Relaxed structures from a DFT study of Hf(NH3)I adsorbed on Hf/N-terminated HfN(100)

They can include metastable forms and reference structures, such as a clean host or a free molecule. Learned potentials proposed many of the starting structures, and made any amorphous part.

A slab (H3Hf41IN41, net moment 1.1 μB), relaxed in rev-vdW-DF2 with the first 40 atoms held:
86
Lattice="10.1277 0 0 0 10.1277 0 0 0 27.5" pbc="T T F"
N 0.01 0 6
Hf 5.074 0 6
N 3.048 1.013 6
Hf 8.112 1.013 6
Hf 1.023 2.026 6
N 6.087 2.026 6
Hf 4.061 3.038 6
N 9.125 3.038 6
N 2.035 4.051 6
Hf 7.099 4.051 6
Hf 0.01 5.064 6
N 5.074 5.064 6
Hf 3.048 6.077 6
N 8.112 6.077 6
N 1.023 7.089 6
Hf 6.087 7.089 6
N 4.061 8.102 6
Hf 9.125 8.102 6
Hf 2.035 9.115 6
N 7.099 9.115 6
Hf 0.01 0 8.265
N 5.074 0 8.265
Hf 3.048 1.013 8.265
N 8.112 1.013 8.265
N 1.023 2.026 8.265
Hf 6.087 2.026 8.265
N 4.061 3.038 8.265
Hf 9.125 3.038 8.265
Hf 2.035 4.051 8.265
N 7.099 4.051 8.265
N 0.01 5.064 8.265
Hf 5.074 5.064 8.265
N 3.048 6.077 8.265
Hf 8.112 6.077 8.265
Hf 1.023 7.089 8.265
N 6.087 7.089 8.265
Hf 4.061 8.102 8.265
N 9.125 8.102 8.265
N 2.035 9.115 8.265
Hf 7.099 9.115 8.265
Hf 5.098 0.008 10.519
Hf 0.998 2.02 10.524
Hf 4.072 3.035 10.523
Hf 7.103 4.029 10.52
Hf 0.005 5.053 10.523
Hf 3.05 6.072 10.522
Hf 6.095 7.101 10.518
Hf 9.118 8.127 10.524
Hf 2.016 9.123 10.524
N 0.007 0.004 10.56
N 3.048 1.013 10.562
Hf 8.116 1.011 10.627
N 6.091 2.022 10.57
N 9.121 3.038 10.576
N 2.034 4.044 10.557
N 5.081 5.066 10.555
N 8.113 6.078 10.564
N 1.018 7.088 10.559
N 4.057 8.109 10.557
N 7.102 9.117 10.576
Hf 3.044 1.011 12.705
Hf 2.048 4.06 12.706
Hf 5.067 5.075 12.705
Hf 8.111 6.077 12.707
Hf 1.029 7.083 12.705
Hf 4.053 8.094 12.7
N 8.111 1.014 12.797
N 1.056 2.041 12.788
Hf 6.041 2.054 12.814
Hf 9.144 3.072 12.82
N 7.087 4.097 12.783
N 3.046 6.079 12.85
N 9.137 8.066 12.789
N 2.07 9.099 12.8
Hf 7.082 9.083 12.82
Hf 0.05 10.106 12.816
N 5.03 10.11 12.781
N 4.05 3.044 12.851
N 0.012 5.072 12.857
N 6.085 7.083 12.856
Hf 8.049 1.038 14.901
I 0.373 9.963 15.861
H 6.244 0.949 17.104
N 7.163 1.404 17.065
H 7.001 2.411 17.187
H 7.72 1.071 17.86

A slab (H3Hf41IN41, net moment 1.1 μB), relaxed in rev-vdW-DF2 with the first 40 atoms held:
86
Lattice="10.1277 0 0 0 10.1277 0 0 0 27.5" pbc="T T F"
N 0.01 0 6
Hf 5.074 0 6
N 3.048 1.013 6
Hf 8.112 1.013 6
Hf 1.023 2.026 6
N 6.087 2.026 6
Hf 4.061 3.038 6
N 9.125 3.038 6
N 2.035 4.051 6
Hf 7.099 4.051 6
Hf 0.01 5.064 6
N 5.074 5.064 6
Hf 3.048 6.077 6
N 8.112 6.077 6
N 1.023 7.089 6
Hf 6.087 7.089 6
N 4.061 8.102 6
Hf 9.125 8.102 6
Hf 2.035 9.115 6
N 7.099 9.115 6
Hf 0.01 0 8.265
N 5.074 0 8.265
Hf 3.048 1.013 8.265
N 8.112 1.013 8.265
N 1.023 2.026 8.265
Hf 6.087 2.026 8.265
N 4.061 3.038 8.265
Hf 9.125 3.038 8.265
Hf 2.035 4.051 8.265
N 7.099 4.051 8.265
N 0.01 5.064 8.265
Hf 5.074 5.064 8.265
N 3.048 6.077 8.265
Hf 8.112 6.077 8.265
Hf 1.023 7.089 8.265
N 6.087 7.089 8.265
Hf 4.061 8.102 8.265
N 9.125 8.102 8.265
N 2.035 9.115 8.265
Hf 7.099 9.115 8.265
Hf 8.12 1.032 10.524
Hf 1.017 2.05 10.523
Hf 4.05 3.044 10.523
Hf 7.124 4.058 10.524
Hf 3.026 6.073 10.52
Hf 6.098 7.082 10.518
Hf 9.133 8.078 10.518
Hf 2.032 9.104 10.523
Hf 5.07 10.126 10.522
N 0.01 0 10.562
N 3.041 1.014 10.557
N 6.085 2.03 10.559
N 9.129 3.041 10.56
N 2.035 4.055 10.576
Hf 0.008 5.06 10.627
N 5.075 5.063 10.564
N 8.114 6.074 10.576
N 1.019 7.085 10.57
N 4.063 8.095 10.555
N 7.106 9.119 10.557
Hf 0.008 0.005 12.705
Hf 3.057 1.001 12.705
Hf 6.08 2.019 12.705
Hf 5.074 5.065 12.707
Hf 4.072 8.11 12.705
Hf 7.09 9.123 12.7
N 5.076 0.002 12.85
N 8.096 0.978 12.8
N 1.038 1.992 12.788
Hf 9.103 2.999 12.816
Hf 2.068 4.032 12.82
N 7.064 4.039 12.789
N 0.011 5.065 12.797
N 3.094 6.09 12.783
Hf 8.08 6.094 12.82
Hf 1.05 7.135 12.814
N 9.107 8.146 12.78
N 4.069 3.037 12.857
N 6.08 7.091 12.856
N 2.041 9.126 12.851
Hf 0.036 5.126 14.901
I 8.963 2.674 15.861
N 0.423 5.999 17.067
H 0.037 6.95 17.098
H 1.437 6.085 17.203
H 0.039 5.471 17.858

A slab (H3Hf41IN41, net moment 1.1 μB), relaxed in rev-vdW-DF2 with the first 40 atoms held:
86
Lattice="10.1277 0 0 0 10.1277 0 0 0 27.5" pbc="T T F"
N 0.01 0 6
Hf 5.074 0 6
N 3.048 1.013 6
Hf 8.112 1.013 6
Hf 1.023 2.026 6
N 6.087 2.026 6
Hf 4.061 3.038 6
N 9.125 3.038 6
N 2.035 4.051 6
Hf 7.099 4.051 6
Hf 0.01 5.064 6
N 5.074 5.064 6
Hf 3.048 6.077 6
N 8.112 6.077 6
N 1.023 7.089 6
Hf 6.087 7.089 6
N 4.061 8.102 6
Hf 9.125 8.102 6
Hf 2.035 9.115 6
N 7.099 9.115 6
Hf 0.01 0 8.265
N 5.074 0 8.265
Hf 3.048 1.013 8.265
N 8.112 1.013 8.265
N 1.023 2.026 8.265
Hf 6.087 2.026 8.265
N 4.061 3.038 8.265
Hf 9.125 3.038 8.265
Hf 2.035 4.051 8.265
N 7.099 4.051 8.265
N 0.01 5.064 8.265
Hf 5.074 5.064 8.265
N 3.048 6.077 8.265
Hf 8.112 6.077 8.265
Hf 1.023 7.089 8.265
N 6.087 7.089 8.265
Hf 4.061 8.102 8.265
N 9.125 8.102 8.265
N 2.035 9.115 8.265
Hf 7.099 9.115 8.265
Hf 8.123 1.01 10.523
Hf 1.027 2.003 10.52
Hf 4.056 3.027 10.523
Hf 7.101 4.047 10.522
Hf 0.018 5.075 10.518
Hf 3.042 6.102 10.524
Hf 6.067 7.098 10.524
Hf 9.149 8.11 10.518
Hf 5.049 10.122 10.524
N 3.044 1.013 10.576
N 6.085 2.019 10.557
N 9.132 3.041 10.555
N 2.036 4.053 10.564
N 5.069 5.062 10.559
N 8.108 6.083 10.557
N 1.025 7.091 10.576
N 4.059 8.106 10.56
Hf 2.039 9.113 10.627
N 7.099 9.115 10.562
N 0.014 10.124 10.57
Hf 6.099 2.034 12.706
Hf 9.118 3.049 12.705
Hf 2.034 4.051 12.707
Hf 5.08 5.057 12.705
Hf 8.104 6.068 12.7
Hf 7.095 9.114 12.705
N 5.107 0.016 12.788
Hf 10.091 0.028 12.814
Hf 3.068 1.046 12.82
N 1.01 2.071 12.783
N 7.097 4.053 12.85
N 3.06 6.041 12.789
Hf 1.005 7.057 12.82
N 6.121 7.073 12.8
Hf 4.101 8.08 12.816
N 9.081 8.084 12.78
N 2.034 9.116 12.798
N 8.101 1.018 12.851
N 4.063 3.046 12.857
N 0.008 5.058 12.856
Hf 1.972 9.143 14.901
I 4.422 7.935 15.861
H 0.186 9.081 17.127
N 1.099 9.547 17.063
H 0.924 0.427 17.152
H 1.667 9.248 17.863
